{"compound": "ilmenite-type ZnTiO3", "space_group": "R-3", "system": "temperature: 600", "method": "r²SCAN", "lattice thermal conductivity along c at 600 K by the Boltzmann equation in r2SCAN [W/(m K)]": 2.79}
{"compound": "Ga₂Te₃", "space_group": "Cc, No. 9", "system": "temperature: 600", "method": "r²SCAN+rVV10", "lattice thermal conductivity along c at 600 K by the Boltzmann equation in r2SCAN [W/(m K)]": 1.74}